Computed values

Q: What does r²SCAN give for hexagonal LiBaPO4 [P63]?
A: The net magnetization is 0.00 μB/atom.

Task: estimate the r²SCAN result for monoclinic LiGaSnF6 [Pc].
Answer: net magnetization 0.00 μB/atom

Task: estimate the HSEsol result for CsAuBrCl2 [I4/mmm].
Answer: net magnetization 0.00 μB/atom

Q: What does r²SCAN give for monoclinic Ra2BaPoO6 [C2/m]?
A: The net magnetization is 0.00 μB/atom.

Q: What does r2SCAN+U give for tetragonal Ba2VO4 [I4/mmm]?
A: The net magnetization is 0.00 μB/atom.

Task: estimate the HSE06+D3 result for ZnGa2Se4 [Fd-3m].
Answer: net magnetization 0.00 μB/atom

Q: What does r2SCAN+rVV10 give for triclinic Na2Zn(SeO4)2·2H2O [P-1]?
A: The net magnetization is 0.00 μB/atom.

Q: What does r²SCAN give for tetragonal GdRu4Sn4Sb2 [I-42m]?
A: The net magnetization is 0.00 μB/atom.

Task: estimate the GGA-PBE result for hexagonal Gd6FeSb2 [P-62m].
Answer: net magnetization 4.91 μB/atom

Task: estimate the r²SCAN result for Rb3Mo2Br9 [R3m].
Answer: net magnetization 0.00 μB/atom

Q: What does r²SCAN give for monoclinic ScTi3S6 [C2/m]?
A: The net magnetization is 0.00 μB/atom.

Task: estimate the HSEsol result for monoclinic Rb3BP2 [C2/c].
Answer: net magnetization 0.00 μB/atom

Task: estimate the r²SCAN result for LiAgO [Cmme].
Answer: net magnetization 0.00 μB/atom

Q: What does GGA-PBE give for hexagonal UPtIn [P63/mmc]?
A: The net magnetization is 0.88 μB/atom.
Experimentally, UPtIn (Fe2P type, P-62m) has a saturation moment per atom of 0.0833 μB (polycrystal, 4.2 K, spontaneous moment).

Task: estimate the GGA-PBE result for Li2NiN [P6/mmm].
Answer: net magnetization 0.00 μB/atom

Task: estimate the r2SCAN+rVV10 result for orthorhombic K2(H2SO4)(HSO4)2 [Fdd2].
Answer: net magnetization 0.00 μB/atom

Q: What does r2SCAN+rVV10 give for trigonal GdSiI [P-3m1]?
A: The net magnetization is 0.00 μB/atom.

Task: estimate the r²SCAN result for trigonal Cu2HfZrSe4 [P3m1].
Answer: net magnetization 0.00 μB/atom

Q: What does r²SCAN give for orthorhombic SrZrF6 [Cmme]?
A: The net magnetization is 0.00 μB/atom.

Q: What does GGA-PBE give for K4LiInSn3 [Cc]?
A: The net magnetization is 0.00 μB/atom.

Q: What does HSE06+D3 give for alpha-Fe2O3?
A: The net magnetization is 0.00 μB/atom.
Measurements on Fe2O3 (R-3c) find a saturation moment per atom of 0.002 μB (α (hematite), in a saturating field, along perpendicular to [111], weak ferromagnetic moment of canted antiferromagnet).

Q: What does r2SCAN+U give for KPdVF7 [C2/c]?
A: The net magnetization is 0.00 μB/atom.

Task: estimate the r2SCAN+U result for monoclinic Mo2O5 [C2/m].
Answer: net magnetization 0.00 μB/atom

Task: estimate the GGA-PBE result for Ca3PN [Pm-3m].
Answer: net magnetization 0.00 μB/atom

Task: estimate the r²SCAN result for triclinic EuB8O7N4 [P1] (remark: the magnetic order is undecided).
Answer: net magnetization 0.35 μB/atom

Q: What does r2SCAN+U give for orthorhombic Cs3MnO4 [Imm2] (remark: the magnetic order is undecided)?
A: The net magnetization is 0.25 μB/atom.

Task: estimate the r²SCAN result for tetragonal LiTl2AlF6 [P4/mmm].
Answer: net magnetization 0.00 μB/atom

Task: estimate the HSE result for Li2CuP [P63/mmc].
Answer: net magnetization 0.00 μB/atom

Q: What does GGA-PBE give for orthorhombic K2NaInP2 [Ibam]?
A: The net magnetization is 0.00 μB/atom.

Q: What does GGA-PBE give for orthorhombic CsBaScTe3 [Cmcm]?
A: The net magnetization is 0.00 μB/atom.

Q: What does r2SCAN+rVV10 give for CsNiO2 [Cmcm] (remark: the magnetic order is undecided)?
A: The net magnetization is 0.00 μB/atom.

Task: estimate the r²SCAN result for cubic TmAg2In [Fm-3m] (remark: 4f moments left out).
Answer: net magnetization 0.00 μB/atom